Relaxed structures from a DFT study of interstitial Ti at the perfect screw dislocation in Ge (Fd-3m)

They can include metastable forms and reference structures, such as a clean host or a free molecule. Learned potentials proposed many of the starting structures, and made any amorphous part.

The defect in the dipole's cell (Ge576Ti), relaxed in r2SCAN:
577
Lattice="21.2816 -19.7002 2.0054 20.7081 19.7002 -2.014 0 0 16.0607" pbc="T T T"
Ge 30.165 10.262 -0.974
Ge 27.824 9.507 -0.753
Ge 13.866 6.9 -0.666
Ge 13.872 9.356 -0.736
Ge 16.19 10.199 -0.6
Ge 23.17 10.289 -0.564
Ge 16.195 12.655 -0.579
Ge 25.483 13.598 -0.608
Ge 18.545 6.148 -0.494
Ge 25.507 6.203 -0.546
Ge 20.861 6.988 -0.479
Ge 20.851 9.447 -0.527
Ge 23.164 12.751 -0.515
Ge 18.505 13.506 -0.482
Ge 25.503 3.745 -0.387
Ge 23.204 2.895 -0.301
Ge 18.579 3.688 -0.344
Ge 18.487 15.964 -0.348
Ge 20.791 16.822 -0.319
Ge 20.732 19.277 -0.058
Ge 14.188 -0.476 0.048
Ge 16.445 0.381 -0.036
Ge 40.846 0.409 -0.007
Ge 5.845 0.467 0.087
Ge 30.049 0.559 0.291
Ge 25.735 -3.669 0.408
Ge 14.114 -2.94 0.375
Ge 5.717 2.917 0.373
Ge 36.075 3.624 0.405
Ge 28.052 -2.826 0.552
Ge 33.761 2.762 0.58
Ge 8.048 3.667 0.628
Ge 11.836 -3.88 0.671
Ge 8.045 6.145 0.732
Ge 11.826 -6.3 0.754
Ge 30.465 -6.989 0.867
Ge 31.349 6.966 0.92
Ge 10.358 9.41 1.007
Ge 31.358 9.427 0.975
Ge 9.47 -6.981 1.101
Ge 10.359 6.945 1.089
Ge 32.803 -6.245 1.212
Ge 28.99 6.285 1.226
Ge 12.699 10.168 1.234
Ge 32.823 -3.798 1.294
Ge 28.986 3.862 1.309
Ge 26.661 10.322 1.293
Ge 7.067 -2.782 1.445
Ge 12.751 2.798 1.405
Ge 15.047 6.11 1.397
Ge 17.358 9.409 1.436
Ge 24.343 9.479 1.43
Ge 26.666 12.781 1.352
Ge 15.025 13.449 1.42
Ge 22.03 6.175 1.541
Ge 17.366 6.948 1.49
Ge 24.345 7.018 1.47
Ge 19.676 10.246 1.483
Ge 19.667 12.704 1.525
Ge 21.981 13.549 1.518
Ge 4.748 -3.636 1.56
Ge 35.13 -2.956 1.553
Ge 26.706 2.921 1.603
Ge 15.068 3.647 1.551
Ge 10.756 -0.57 1.676
Ge 19.746 2.862 1.705
Ge 22.05 3.715 1.689
Ge 21.951 16.005 1.662
Ge 35.1 -0.504 1.847
Ge 26.633 0.455 1.922
Ge 17.527 -0.454 2.037
Ge 24.371 -0.397 1.997
Ge 2.303 0.439 1.988
Ge 12.973 0.369 1.965
Ge 19.823 0.406 1.984
Ge 37.384 0.372 1.976
Ge 6.979 -0.345 2.119
Ge 20.045 -16.837 2.267
Ge 22.349 -15.983 2.293
Ge 22.228 -3.701 2.303
Ge 17.589 -2.912 2.28
Ge 24.531 -2.845 2.346
Ge 22.321 -13.526 2.434
Ge 19.95 -7.004 2.441
Ge 22.264 -6.158 2.449
Ge 15.283 -3.759 2.386
Ge 37.274 2.819 2.351
Ge 4.547 3.739 2.386
Ge 17.656 -12.768 2.482
Ge 24.635 -12.688 2.51
Ge 17.645 -10.307 2.533
Ge 24.63 -10.228 2.544
Ge 19.963 -9.463 2.486
Ge 15.298 -6.217 2.528
Ge 15.335 -13.609 2.582
Ge 26.948 -6.931 2.615
Ge 10.626 -2.896 2.618
Ge 12.984 -9.503 2.748
Ge 26.946 -9.387 2.682
Ge 12.986 -7.053 2.749
Ge 29.297 -3.671 2.67
Ge 32.575 3.633 2.745
Ge 29.285 -6.14 2.802
Ge 9.2 3.006 2.764
Ge 32.55 6.1 2.845
Ge 30.076 0.613 2.879
Ge 9.106 0.596 3.051
Ge 30.187 10.235 3.055
Ge 33.993 -7.089 3.229
Ge 8.302 -6.136 3.184
Ge 30.21 3.018 3.219
Ge 11.548 6.115 3.171
Ge 8.317 -3.659 3.295
Ge 31.638 -2.98 3.25
Ge 11.551 3.643 3.316
Ge 27.828 7.065 3.274
Ge 13.863 9.399 3.302
Ge 27.833 9.51 3.269
Ge 13.871 6.933 3.367
Ge 16.186 10.221 3.432
Ge 25.481 13.583 3.405
Ge 36.309 -3.806 3.535
Ge 18.54 6.135 3.525
Ge 25.522 6.204 3.469
Ge 20.856 6.98 3.538
Ge 20.849 9.439 3.49
Ge 23.167 10.282 3.452
Ge 16.179 12.681 3.463
Ge 23.162 12.742 3.499
Ge 18.497 13.516 3.542
Ge 3.547 -2.837 3.633
Ge 16.256 2.818 3.62
Ge 25.543 3.743 3.607
Ge 38.6 -2.92 3.683
Ge 23.232 2.897 3.711
Ge 18.566 3.674 3.673
Ge 18.473 15.975 3.679
Ge 20.779 16.828 3.707
Ge 38.567 -0.463 3.942
Ge 27.973 -0.34 3.875
Ge 34.03 0.382 3.905
Ge 31.83 -0.639 3.973
Ge 3.385 -0.393 3.987
Ge 20.991 -0.421 4.017
Ge 16.304 0.371 3.993
Ge 23.269 0.442 3.983
Ge 40.86 0.399 3.993
Ge 20.706 19.282 3.994
Ge 13.986 -0.493 4.103
Ge 5.642 0.458 4.069
Ge 23.525 -16.808 4.273
Ge 18.874 -16.028 4.315
Ge 18.76 -3.735 4.304
Ge 21.064 -2.877 4.279
Ge 18.786 -6.193 4.442
Ge 25.741 -3.642 4.413
Ge 14.11 -2.943 4.392
Ge 5.714 2.923 4.392
Ge 36.076 3.617 4.426
Ge 18.836 -13.569 4.467
Ge 25.806 -13.505 4.521
Ge 21.151 -12.721 4.453
Ge 21.139 -10.261 4.496
Ge 23.458 -9.418 4.536
Ge 16.473 -7.035 4.523
Ge 23.449 -6.956 4.482
Ge 28.058 -2.78 4.522
Ge 14.169 -12.797 4.644
Ge 16.478 -9.495 4.559
Ge 25.769 -6.11 4.575
Ge 11.778 -3.695 4.649
Ge 28.127 -12.691 4.694
Ge 14.165 -10.341 4.704
Ge 28.124 -10.234 4.707
Ge 33.765 2.769 4.675
Ge 7.993 3.861 4.686
Ge 11.781 -6.175 4.758
Ge 8.001 6.282 4.763
Ge 30.455 -6.996 4.881
Ge 30.452 -9.454 4.958
Ge 31.398 6.874 4.966
Ge 10.361 9.436 5.023
Ge 31.377 9.363 5.003
Ge 9.473 -6.989 5.131
Ge 10.355 6.973 5.099
Ge 32.811 -6.313 5.202
Ge 29.023 6.225 5.219
Ge 32.808 -3.898 5.26
Ge 29.032 3.787 5.282
Ge 12.686 10.23 5.279
Ge 26.658 10.312 5.312
Ge 7.075 -2.816 5.426
Ge 15.048 6.091 5.412
Ge 24.341 9.473 5.443
Ge 26.657 12.768 5.374
Ge 35.115 -3.027 5.524
Ge 12.761 2.759 5.453
Ge 17.365 6.942 5.509
Ge 24.345 7.014 5.48
Ge 17.36 9.405 5.453
Ge 19.679 10.245 5.498
Ge 19.673 12.706 5.538
Ge 15.003 13.506 5.465
Ge 21.99 13.552 5.532
Ge 4.755 -3.658 5.569
Ge 26.734 2.923 5.613
Ge 15.076 3.624 5.572
Ge 22.031 6.171 5.553
Ge 9.075 0.551 5.692
Ge 19.748 2.858 5.713
Ge 22.053 3.713 5.691
Ge 21.962 16.012 5.673
Ge 35.218 -0.598 5.78
Ge 26.801 0.465 5.892
Ge 17.535 -0.46 6.004
Ge 6.86 -0.387 5.984
Ge 24.487 -0.384 5.991
Ge 19.819 0.402 5.974
Ge 37.433 0.371 5.992
Ge 12.851 0.323 6.131
Ge 2.296 0.439 6.061
Ge 20.058 -16.848 6.28
Ge 22.36 -15.995 6.305
Ge 22.247 -3.689 6.321
Ge 17.584 -2.915 6.286
Ge 22.326 -13.536 6.449
Ge 15.28 -3.768 6.405
Ge 24.559 -2.831 6.367
Ge 37.292 2.818 6.364
Ge 4.544 3.743 6.402
Ge 17.654 -12.767 6.5
Ge 24.641 -12.693 6.526
Ge 19.965 -9.458 6.505
Ge 19.957 -6.998 6.46
Ge 15.298 -6.227 6.535
Ge 22.273 -6.15 6.466
Ge 31.631 -0.651 6.454
Ge 15.339 -13.618 6.612
Ge 17.648 -10.306 6.551
Ge 24.629 -10.235 6.559
Ge 26.94 -6.957 6.623
Ge 29.241 -3.678 6.649
Ge 9.202 2.876 6.631
Ge 12.981 -9.511 6.733
Ge 26.953 -9.421 6.69
Ge 12.977 -7.049 6.714
Ge 29.26 -6.142 6.811
Ge 10.627 -3.025 6.781
Ge 32.578 5.957 6.919
Ge 30.173 10.241 7.04
Ge 31.568 -2.984 7.137
Ge 10.725 -0.615 7.066
Ge 32.749 3.396 7.087
Ge 8.278 -6.132 7.197
Ge 30.233 3.043 7.25
Ge 11.528 6.113 7.175
Ge 33.961 -7.004 7.293
Ge 8.277 -3.662 7.336
Ge 11.511 3.638 7.298
Ge 27.838 7.02 7.271
Ge 13.867 9.374 7.297
Ge 27.838 9.472 7.271
Ge 33.684 0.366 7.432
Ge 13.864 6.912 7.367
Ge 16.183 10.22 7.441
Ge 25.488 13.592 7.427
Ge 18.551 6.14 7.54
Ge 25.521 6.196 7.475
Ge 20.857 9.444 7.506
Ge 23.175 10.286 7.467
Ge 16.18 12.685 7.469
Ge 23.168 12.748 7.516
Ge 36.263 -3.729 7.58
Ge 3.567 -2.836 7.64
Ge 29.995 0.662 7.635
Ge 16.279 2.823 7.643
Ge 25.533 3.738 7.606
Ge 20.866 6.984 7.552
Ge 18.499 13.515 7.552
Ge 38.579 -2.904 7.71
Ge 23.226 2.891 7.714
Ge 18.582 3.682 7.688
Ge 18.474 15.974 7.686
Ge 20.782 16.826 7.714
Ge 38.521 -0.452 7.996
Ge 3.527 -0.389 8.011
Ge 20.984 -0.422 8.016
Ge 27.859 -0.392 8.008
Ge 16.446 0.377 7.998
Ge 23.288 0.434 7.965
Ge 40.808 0.41 8.031
Ge 20.719 19.282 7.969
Ge 14.189 -0.478 8.08
Ge 5.845 0.474 8.118
Ge 23.518 -16.803 8.304
Ge 18.883 -16.033 8.32
Ge 18.755 -3.731 8.315
Ge 21.061 -2.878 8.289
Ge 35.925 3.535 8.349
Ge 25.756 -3.655 8.438
Ge 14.113 -2.943 8.406
Ge 5.718 2.923 8.405
Ge 18.837 -13.575 8.478
Ge 25.813 -13.497 8.546
Ge 21.15 -12.724 8.464
Ge 21.141 -10.265 8.509
Ge 16.463 -7.04 8.539
Ge 23.451 -6.959 8.499
Ge 18.777 -6.192 8.456
Ge 16.469 -9.502 8.575
Ge 23.458 -9.419 8.55
Ge 25.772 -6.119 8.589
Ge 28.083 -2.815 8.579
Ge 14.146 -12.8 8.665
Ge 14.145 -10.327 8.719
Ge 11.835 -3.882 8.702
Ge 8.05 3.675 8.66
Ge 28.126 -12.657 8.761
Ge 28.128 -10.2 8.753
Ge 11.825 -6.303 8.784
Ge 8.048 6.156 8.761
Ge 30.461 -6.942 8.893
Ge 31.356 6.95 8.925
Ge 30.465 -9.417 8.977
Ge 10.36 9.433 9.032
Ge 31.351 9.416 8.994
Ge 9.472 -6.996 9.122
Ge 10.362 6.963 9.116
Ge 32.762 -6.082 9.235
Ti 33.831 2.145 9.164
Ge 12.692 10.226 9.247
Ge 32.723 -3.563 9.328
Ge 28.987 3.785 9.319
Ge 29.007 6.226 9.257
Ge 26.674 10.293 9.322
Ge 12.752 2.797 9.434
Ge 15.05 6.107 9.42
Ge 26.673 12.759 9.381
Ge 14.992 13.555 9.433
Ge 7.068 -2.777 9.472
Ge 35.055 -2.783 9.542
Ge 31.486 0.906 9.526
Ge 17.368 6.948 9.517
Ge 24.353 7.01 9.493
Ge 17.36 9.409 9.461
Ge 24.349 9.47 9.457
Ge 19.678 10.247 9.51
Ge 21.983 13.548 9.546
Ge 4.752 -3.64 9.593
Ge 26.692 2.929 9.625
Ge 15.07 3.645 9.577
Ge 22.037 6.169 9.568
Ge 19.669 12.705 9.551
Ge 10.757 -0.572 9.707
Ge 19.757 2.856 9.73
Ge 22.063 3.709 9.707
Ge 21.953 16.005 9.687
Ge 34.953 -0.282 9.841
Ge 26.685 0.475 9.947
Ge 24.416 -0.398 10.026
Ge 2.294 0.443 10.017
Ge 12.972 0.368 9.995
Ge 19.835 0.401 10.012
Ge 37.335 0.421 10.023
Ge 17.536 -0.458 10.067
Ge 6.981 -0.341 10.146
Ge 20.04 -16.835 10.306
Ge 22.347 -15.982 10.33
Ge 22.235 -3.7 10.334
Ge 17.591 -2.915 10.308
Ge 37.23 2.872 10.331
Ge 15.284 -3.763 10.415
Ge 24.544 -2.846 10.379
Ge 4.546 3.742 10.419
Ge 22.322 -13.523 10.464
Ge 17.64 -12.79 10.513
Ge 24.637 -12.682 10.541
Ge 19.957 -9.471 10.516
Ge 19.949 -7.008 10.471
Ge 22.265 -6.159 10.48
Ge 15.329 -13.679 10.601
Ge 17.638 -10.324 10.563
Ge 24.635 -10.22 10.574
Ge 26.957 -6.91 10.649
Ge 15.296 -6.221 10.557
Ge 10.626 -2.897 10.648
Ge 26.952 -9.371 10.714
Ge 29.32 -3.624 10.73
Ge 32.372 3.698 10.748
Ge 12.978 -9.512 10.773
Ge 12.984 -7.058 10.777
Ge 29.296 -6.106 10.844
Ge 9.203 3.008 10.793
Ge 32.506 6.151 10.895
Ge 9.108 0.597 11.078
Ge 30.173 10.257 11.062
Ge 33.969 -7.009 11.232
Ge 8.299 -6.135 11.2
Ge 11.549 6.119 11.194
Ge 8.316 -3.66 11.317
Ge 11.553 3.647 11.342
Ge 27.838 7.013 11.312
Ge 13.863 9.407 11.303
Ge 27.84 9.475 11.305
Ge 31.607 -2.794 11.429
Ge 30.088 3.089 11.398
Ge 13.872 6.939 11.379
Ge 16.182 10.242 11.438
Ge 25.483 13.579 11.428
Ge 30.09 0.635 11.528
Ge 18.543 6.131 11.549
Ge 25.516 6.2 11.501
Ge 20.852 9.437 11.516
Ge 23.17 10.278 11.478
Ge 16.169 12.711 11.455
Ge 23.165 12.738 11.525
Ge 36.249 -3.661 11.556
Ge 16.261 2.817 11.645
Ge 25.527 3.742 11.634
Ge 20.859 6.977 11.563
Ge 18.495 13.524 11.56
Ge 38.584 -2.891 11.709
Ge 3.549 -2.836 11.659
Ge 23.225 2.892 11.74
Ge 18.572 3.671 11.696
Ge 18.472 15.982 11.694
Ge 20.78 16.831 11.727
Ge 3.386 -0.391 12.01
Ge 21.005 -0.424 12.046
Ge 27.901 -0.376 11.96
Ge 38.553 -0.439 11.967
Ge 16.306 0.37 12.019
Ge 23.291 0.437 12.011
Ge 40.852 0.413 12.018
Ge 20.716 19.284 12.009
Ge 13.988 -0.494 12.13
Ge 33.944 0.442 12.089
Ge 5.644 0.458 12.094
Ge 23.523 -16.804 12.308
Ge 18.855 -16.009 12.344
Ge 18.758 -3.737 12.333
Ge 21.064 -2.879 12.308
Ge 14.111 -2.943 12.42
Ge 5.716 2.921 12.42
Ge 36.053 3.656 12.442
Ge 18.837 -13.556 12.496
Ge 21.154 -12.717 12.484
Ge 21.139 -10.258 12.526
Ge 23.447 -6.957 12.514
Ge 18.784 -6.196 12.471
Ge 25.729 -3.65 12.46
Ge 25.809 -13.5 12.551
Ge 16.47 -9.502 12.585
Ge 23.458 -9.418 12.567
Ge 16.469 -7.04 12.551
Ge 25.767 -6.114 12.612
Ge 28.05 -2.808 12.592
Ge 33.7 2.869 12.626
Ge 14.153 -12.817 12.655
Ge 28.13 -12.684 12.724
Ge 14.155 -10.354 12.726
Ge 28.13 -10.225 12.737
Ge 11.779 -3.695 12.677
Ge 31.799 -0.555 12.677
Ge 7.994 3.859 12.714
Ge 11.779 -6.175 12.784
Ge 8.002 6.278 12.791
Ge 30.47 -6.979 12.916
Ge 30.459 -9.441 12.99
Ge 31.335 6.978 12.968
Ge 10.365 9.427 13.049
Ge 31.346 9.436 13.023
Ge 9.464 -6.975 13.149
Ge 10.356 6.967 13.125
Ge 32.824 -6.282 13.244
Ge 32.836 -3.858 13.324
Ge 29.004 6.208 13.312
Ge 12.699 10.198 13.292
Ge 26.655 10.314 13.333
Ge 15.046 6.095 13.431
Ge 26.655 12.771 13.399
Ge 7.077 -2.819 13.453
Ge 12.762 2.76 13.479
Ge 28.941 3.747 13.48
Ge 17.364 6.945 13.525
Ge 24.341 7.014 13.511
Ge 17.357 9.41 13.462
Ge 24.339 9.474 13.474
Ge 19.678 10.246 13.52
Ge 15.019 13.49 13.476
Ge 4.757 -3.661 13.593
Ge 35.11 -2.903 13.609
Ge 15.077 3.626 13.594
Ge 22.027 6.173 13.583
Ge 19.671 12.707 13.558
Ge 21.989 13.551 13.556
Ge 9.074 0.549 13.719
Ge 19.746 2.86 13.743
Ge 26.652 2.919 13.674
Ge 22.051 3.714 13.723
Ge 21.963 16.011 13.696
Ge 17.535 -0.458 14.03
Ge 6.859 -0.391 14.01
Ge 24.469 -0.392 14.049
Ge 35.212 -0.442 13.962
Ge 19.819 0.404 13.997
Ge 37.47 0.391 14.041
Ge 26.774 0.465 13.965
Ge 2.304 0.441 14.081
Ge 12.852 0.323 14.157
Ge 20.038 -16.836 14.309
Ge 22.349 -15.99 14.336
Ge 17.583 -2.913 14.314
Ge 15.28 -3.765 14.433
Ge 22.233 -3.693 14.354
Ge 24.541 -2.839 14.407
Ge 37.266 2.832 14.381
Ge 4.543 3.738 14.429
Ge 22.328 -13.532 14.478
Ge 17.654 -12.754 14.529
Ge 19.964 -9.456 14.534
Ge 19.953 -6.998 14.49
Ge 22.268 -6.152 14.498
Ge 15.333 -13.589 14.634
Ge 24.643 -12.692 14.557
Ge 17.646 -10.297 14.58
Ge 24.631 -10.234 14.589
Ge 15.298 -6.223 14.563
Ge 26.956 -9.421 14.723
Ge 12.977 -7.044 14.741
Ge 26.947 -6.956 14.658
Ge 29.276 -3.679 14.724
Ge 9.203 2.872 14.66
Ge 12.975 -9.505 14.758
Ge 10.627 -3.026 14.81
Ge 32.495 3.647 14.802
Ge 29.274 -6.147 14.852
Ge 32.517 6.12 14.899
Ge 10.725 -0.616 15.094
Ge 8.278 -6.13 15.228
Ge 31.805 -0.672 15.192
Ge 11.528 6.107 15.204
Ge 33.989 -7.053 15.3
Ge 31.64 -3.085 15.293
Ge 11.512 3.634 15.327
Ge 27.81 7.063 15.315
Ge 8.277 -3.661 15.366
Ge 30.179 2.885 15.42
Ge 36.294 -3.753 15.595
Ge 38.598 -2.909 15.735
Ge 3.568 -2.837 15.663
Ge 16.276 2.829 15.672
Ge 38.576 -0.457 16.019
Ge 3.527 -0.39 16.035
Ge 20.962 -0.422 16.047
Ge 33.924 0.338 15.957
Ge 23.256 0.438 16.001
Ge 27.839 -0.398 16.063
Ge 23.516 -16.803 16.328
Ge 18.748 -3.729 16.347
Ge 21.051 -2.877 16.322
Ge 18.867 -16.016 16.356
Ge 18.839 -13.56 16.507
Ge 21.153 -12.72 16.494
Ge 21.14 -10.263 16.539
Ge 23.445 -6.964 16.529
Ge 18.775 -6.189 16.487
Ge 25.811 -13.504 16.576
Ge 16.469 -9.493 16.605
Ge 23.457 -9.423 16.58
Ge 16.461 -7.034 16.569
Ge 25.764 -6.131 16.621
Ge 14.146 -12.778 16.689
Ge 14.142 -10.31 16.747
Ge 28.123 -12.671 16.791
Ge 28.123 -10.219 16.784
Ge 30.461 -9.452 17.007
